Calculated properties

Crystal	Space group	Theory	Result
MoP4O12	C2/c, #15	r2SCAN+U	Neel temperature 1.2 K; mean field temperature 2.1 K; Curie Weiss temperature -1.8 K; magnon bandwidth 0.60 meV; fastest magnon speed 0.40 km/s; slowest magnon speed 0.06 km/s
K3NaTc2O8	C2/m, #12	DFT (r2SCAN)	Neel temperature 3.8 K; mean field temperature 7.6 K
FeNiGaAl	Pmmm, #47	DFT (r2SCAN)	Neel temperature 1080 K; mean field temperature 1300 K; Curie Weiss temperature -423 K; magnon bandwidth 496 meV; fastest magnon speed 160 km/s; slowest magnon speed 120 km/s
AgMgP2O7	C2, #5	DFT (r2SCAN)	Neel temperature 28 K; mean field temperature 47 K; Curie Weiss temperature -43 K; magnon bandwidth 25 meV; fastest magnon speed 18 km/s; slowest magnon speed 2.3 km/s